Calculated properties

According to harmonic transition-state theory on rev-vdW-DF2, the surface reaction Ta(CH3)3Cl2(ads) + H(ads) → Ta(CH3)2Cl2(ads) + CH4(ads) on N-terminated ε-TaN(10-11) (remark: this method missed its lab check on barriers; a lower path, on which other bonds change too, may exist; a much lower path may exist) has a log10 of the forward rate constant in s⁻¹ (200 °C, per site at unit coverages) of -5.1, a log10 of the forward rate constant in s⁻¹ (300 °C, per site at unit coverages) of -2.0, a log10 of the forward rate constant in s⁻¹ (400 °C, per site at unit coverages) of 0.3 and a log10 of the backward rate constant in s⁻¹ (300 °C, per site at unit coverages) of -4.9.

According to DFT (PBEsol), SrCdGe (Pnma) (after r2SCAN structural relaxation, unit cell with b < a < c) has a product ρλ of resistivity and mean free path (constant mean free path, along a) of 120 ×10⁻¹⁶ Ω m², a product ρλ of resistivity and mean free path (constant mean free path, along b) of 75.7 ×10⁻¹⁶ Ω m², a product ρλ of resistivity and mean free path (constant mean free path, along c) of 62.4 ×10⁻¹⁶ Ω m² and a product ρλ of resistivity and mean free path (constant mean free path, from the conductivity's mean over directions) of 79.9 ×10⁻¹⁶ Ω m².

According to transition-state theory on rev-vdW-DF2//r2SCAN+rVV10, the reaction [CH3O3S]* + Mo(CO)6 → [CH3O3S]Mo(CO)5* + CO at a full inhibitor layer of methanesulfonic acid (bound by MeSO3H → CH3SO3* + ½ H2; 6.1 per nm²), less one molecule per cell, on clean W(110) surface (at a gas pressure of 10 Pa, in a 1.48 nm² simulation cell) (remark: not checked against measurements; with estimated vibrations) has a log10 of the net rate per site in s⁻¹, ignoring competing reactions (150 °C) of -15.3, a log10 of the net rate per site in s⁻¹, ignoring competing reactions (250 °C) of -12.9 and a log10 of the net rate per site in s⁻¹, ignoring competing reactions (350 °C) of -11.2.

According to r2SCAN+rVV10, the band of the symmetric N-H stretch of weakly hydrogen-bonded NH2 bonded to Si (the lower in wavenumber of 2 such; one mode per cell) at the reacting site before the step N-H* + Hf(NEtMe)4 → N-Hf(NEtMe)3* + HNEtMe on NH2-functionalized (101) face of α-cristobalite SiO2 (4.9 groups/nm²) (slab model with a cell area of 1.6 nm²) (remark: such values missed their lab check in r2SCAN+rVV10; one of several forms of this termination; rough for a hydrogen-bonded group) has an anharmonic wavenumber (Morse estimate) of 3254 cm-1.

At the ωB97M-V/SMD//B3LYP-D4 level, the first intermediate in the aqueous cleavage of the Si-O bond of SiF3-OSO2OH (a cluster model of SiO2 in sulfuric acid) by F⁻ (3 further explicit waters, etchant at 1 mol/L, associative path; at this point: adduct) shows a Si-O Wiberg bond order (bond to the leaving group) of 0.63, an intrinsic atomic orbital charge on the central Si of 2.05 e and an intrinsic atomic orbital charge on the leaving O of -0.96 e.

At the RPBE on rescaled rev-vdW-DF2 geometries level, Si adsorbed on Ta(110) (Si areal density 1.6 nm⁻², minimum-energy site) (remark: the same calculation in rev-vdW-DF2 missed its lab check on pure metals) shows an adsorption energy (Si taken from solid Si, negative if exothermic) of -0.68 eV.

According to r2SCAN molecular dynamics, one impact of a neutral 50 eV Ar atom on bare (-111)-oriented monoclinic HfO2 surface (incident along the normal, on a line that passes 0.80 Å from O 1.2 Å below the top and 1.59 Å from Hf 1.2 Å below the top, slab at 0 K) (remark: one trajectory, not a mean) has a kinetic energy of the atoms that stay (at the run's end, after 385 fs) of 15.22 eV, a gain in potential energy (at the run's end, after 385 fs) of 18.89 eV and an energy carried off by the damping that stands for the surrounding solid (at the run's end, after 385 fs) of 16.50 eV.

According to ωB97X-D3(BJ), gaseous Ni(acac)2⁻ (doublet, anion of: bis(acetylacetonato)nickel) has a Hirshfeld charge on the Ni atom of 0.06 e, a Hirshfeld charge on each acetylacetonato ligand of -0.53 e, a Hirshfeld spin population on the Ni atom of 0.93 and a Hirshfeld spin population on each acetylacetonato ligand of 0.04.

According to BEEF-vdW on rescaled rev-vdW-DF2 geometries, S in place of one Ni atom 4.4 Å below the Ni-terminated δ-Ni2Si(100) surface (axes b < a < c) (remark: the same calculation in rev-vdW-DF2 missed its lab check on pure metals; the clean slab may be magnetic) has a substitution energy (S taken from gaseous H2S minus H2, Ni returned to ferromagnetic solid Ni) of 3.08 eV.

At the HSE06 on r2SCAN geometries level, the metal with the most spin at an O vacancy (charge +1) in a-InGaZnO4 obtained at a quenching rate of 3 K ps⁻¹ (remark: not checked against measurements; a learned potential made the glass; this method's Ga and In couplings were 30 to 70% too small in two measured radicals; the isotropic part lacks core polarization; such forms are almost never the stable ones; most sites may ionize in a larger cell) shows an isotropic ¹¹⁵In hyperfine coupling (mean over 11 sites where that is In) of 3655 MHz, an isotropic ¹¹⁵In hyperfine coupling (lowest of 11 sites where that is In) of 1550 MHz, an isotropic ¹¹⁵In hyperfine coupling (highest of 11 sites where that is In) of 6527 MHz, a scatter (1σ) of the isotropic ¹¹⁵In hyperfine coupling (over 11 sites where that is In) of 1470 MHz, an isotropic ¹¹⁵In hyperfine coupling (mean over the 4 sites where it's bonded to 4 O) of 3868 MHz and an isotropic ¹¹⁵In hyperfine coupling (mean over the 6 sites where it's bonded to 5 O) of 3034 MHz.

According to DFT (r2SCAN), an O atom (bonded to 2 In, 1 Ga and 1 Zn; 2.53 Å from the defect) at an O vacancy holding one H (charge +1; as H on metal; the missing O was bonded to 1 In and 2 Ga; nearest metals Ga at 2.1 Å, Ga at 2.4 Å, In at 2.7 Å, Zn at 3.2 Å and Zn at 3.2 Å) in amorphous oxide with a metal composition of In:Ga:Zn = 2:1:2 (remark: not checked against measurements; a learned potential made the glass; without the cell's charged background, about 0.2 eV higher per unit of positive charge; with the core hole its sign may differ) has an initial-state O 1s binding-energy shift (relative to its element's mean in the defect-free film) of -0.08 eV and an initial-state O 1s binding-energy shift (relative to the same atom without the defect) of 0.28 eV.

According to hybrid DFT (HSE06), the Re_Zr defect in zirconia (P4_2/nmc) has a distance from the Re atom to its nearest neighbour, O (charge +3) of 1.76 Å, a displacement of the Re atom from the lattice site (charge +3) of 0.31 Å, a distance from the Re atom to its nearest neighbour, O (charge +2) of 1.80 Å, a displacement of the Re atom from the lattice site (charge +2) of 0.24 Å, a distance from the Re atom to its nearest neighbour, O (charge +1) of 1.91 Å and a displacement of the Re atom from the lattice site (charge +1) of 0.02 Å.